We ran r²SCAN ΔSCF on r²SCAN+rVV10 geometries on a surface W atom (bonded to 10 W, and to O of the adsorbate; 0.1 Å above the adsorbate-free surface's top heavy atom; one of 3 alike) beside reacted Si(nPr)(OMe)3 (split into C5H13O2Si (on W) and CH3O (on W)) on bare W(110) (coverage 0.67 per nm²) (remark: its lab check passed, but had no case like this; other products may be lower) and found that its W 4f7/2 core-level binding energy relative to EF (calibrated against one experimental peak) is 31.42 eV, its ΔBE(W 4f7/2) vs. the substrate peak is 0.03 eV, its initial-state contribution to the W 4f7/2 core-level shift relative to the substrate peak is 0.21 eV and its relaxation contribution to the W 4f7/2 chemical shift with respect to the substrate peak is -0.18 eV.